Simulation summary

Al2O3: α-Al2O3 with 3 H added, in charge state +1, structure d5c7b5 | r2SCAN | energy referenced to the starting point: -2.79 eV
Si: silicon with 1 Cu and 2 H added, and 1 Si removed, in charge state −1, structure 2b6152 | PBEsol | energy referenced to the starting point: -1.97 eV
SiC: 4H-SiC with 2 Cl and 1 H added, in charge state +2, structure 57a040 | r2SCAN | energy referenced to the starting point: -2.13 eV
HfO2: polar orthorhombic HfO2 with 3 Si and 1 H added, and 3 Hf removed, in charge state −1, structure b54c11 | PBEsol | energy referenced to the starting point: -1.86 eV
C: diamond with 4 H added, in charge state −1, structure 424332 | PBEsol | energy referenced to the starting point: -0.75 eV